## Ag2TiTeO6 (space group R3)
r2SCAN+rVV10 results
remark: with most of the surface rearranged
degree of elongation of the equilibrium particle shape: 1

## SiS<sub>2</sub> (space group P4<sub>2</sub>/nmc)
HSE06+D3 results
calculated smallest direct band-gap energy E<sub>g</sub>,dir: 2.89 eV
density: 2.55 g/cm3
energy above the lowest-energy combination of other phases: 45 meV/atom
experiment: SiS2 (Ibam): density = 2020 kg/m³ (298 K)